First-principles data

LiNb<sub>2</sub>O<sub>5</sub> [Cmmm], +0.75% strain applied along the [010] axis by MACE-MPA-0 (machine-learned potential) → energy relative to the unstrained cell 0.147 meV/atom, uniaxial stress, positive in tension 0.489 GPa
silicon by SCC-DFTB (tight binding) → longitudinal speed of sound in a polycrystal 8.869 km/s, transverse speed of sound in a polycrystal 5.199 km/s, elastic Debye temperature 628.6 K; vs measured: longitudinal speed of sound 8429 m/s, transverse speed of sound 5.84 km/s, Debye temperature 625 K (diamond type)
ScAl<sub>3</sub>O<sub>6</sub> [Cm] by DFT (PBE) → lattice constant a 10.93 Å, lattice constant b 2.960 Å, lattice constant c 6.385 Å, density 3.711 g/cm³, mean distance to the nearest neighbour 1.878 Å, β of the conventional cell 105.9 °
Ga2NAs [P3m1], +1.2% biaxial strain in the (0001) plane by DFT (r2SCAN) → lattice constant a 3.644 Å, lattice constant c 11.83 Å, density 5.576 g/cm³, mean distance to the nearest neighbour 2.121 Å, shortest distance from As to its first shell of neighbours 2.335 Å, longest distance from As to its first shell of neighbours 2.468 Å
infinite-layer CaFeO<sub>2</sub> [P4/mmm] by DFT (PBEsol) → density of states within about 0.2 eV of the Fermi level 0.444 states/eV per atom, mean Fermi velocity 3.787 10⁵ m/s, spin polarisation near the Fermi level -57.53 %, largest spin moment on one atom 2.494 μB
wurtzite GaAs [P63mc], +1.2% biaxial strain in the (0001) plane by DFT (LDA) → lowest optical phonon at the zone centre (negative if imaginary) 56.65 cm⁻¹
MoPI [P-6m2] by PW91 → computed band gap 0.00 eV
GaTe, sheet by RPBE → hole mass (harmonic mean over directions) 2.228 m_e
ScGa<sub>2</sub>AlO<sub>6</sub> [R3] by DFT (PBE) → formation energy -2.53 eV/atom
Ba<sub>2</sub>SrTi<sub>3</sub>O<sub>9</sub> [Cmmm], -1.5% strain applied along the [001] axis by rigid-ion Morse (force field) → volume 12.5 Å³/atom
LaBiAl<sub>2</sub>O<sub>6</sub> [I-42m] by DFT (PBEsol) → mean electron effective mass 0.30 m_e
RbZn<sub>4</sub>As<sub>3</sub> [P4/mmm], -0.8% strain applied along the [110] axis by CHGNet 0.3.0+D3(BJ) (machine-learned potential) → energy relative to the unstrained cell 0.140 meV/atom, uniaxial stress, positive in tension -0.267 GPa